| crystal | system | theory | remark | relative energy of the most energetically favourable product found for the same dissociation (separated reactants taken as zero, bonding possibly unlike that in the equation) [eV] |
|---|---|---|---|---|
| bare anatase TiO2(001) | etch step *TiF2 + HF(g) → *TiF2-F + H (on 1 F) (HF splitting its H-F bond; once the site has reacted with 2 HF), 1.28 nm² cell | rev-vdW-DF2//r²SCAN+rVV10 | not checked against measurements; an adsorbed atom ends beneath the surface; other bonds change too; the surface is metastable, as it has a lower form | -0.51 |